Crystal, System, Method, Remark, IIR per cell (E ⊥ surface) [km/mol]
(101) surface of α-cristobalite SiO2 with 4.9 Q³ silanols/nm², "band of the antisymmetric Si-O stretch of O bonded to two Si (one mode per cell) at the reacting site after the step O-SiMe3* + SiH2Cl2 → O-SiH2Cl* + SiMe3Cl (earlier: SiMe3(NMe2) binds at O-H and loses NMe2 as HNMe2), 1.6 nm² supercell", PBEsol, not checked against measurements; the product may have lower forms, 300